Simulation summary

Q: What does DFT (r2SCAN) give for Al40 Ba21 (space group P31m, trigonal)?
A: The density is 3.91 g/cm³.

Task: estimate the DFT (r2SCAN) result for Cu1 La3 Mg3 Pt2 (space group P-62m, hexagonal).
Answer: wavelength (dip in reflectance) 400 nm and reflectance (dip in reflectance) 38 %